First-principles data

According to PBEsol, orthorhombic Mg5Cd3S8 [P222] (-0.5% uniaxial deformation along [100]) has a maximum distance from S to its first-shell neighbors of 2.524 Å and a strain averaged over the two transverse directions of 0.209 %.
According to PBEsol, Fe2GeS2Se [Pc] (-2.4% uniaxial strain along [001]) has a maximum distance from S to its first-shell neighbors of 2.358 Å and a strain averaged over the two transverse directions of 0.444 %.
At the PBEsol level, triclinic Hf2Sn2SeS7 [P1] (biaxial ε∥ = +0.5%, (001) plane) shows a maximum distance from S to its first-shell neighbors of 2.852 Å and an εzz (z normal to the (001) plane) of -0.415 %.
According to rev-vdW-DF2, monoclinic Ge4SSe2Te [Pm] (+4.5% uniaxial deformation along [001]) has a maximum distance from S to its first-shell neighbors of 2.531 Å and a strain averaged over the two transverse directions of -0.668 %.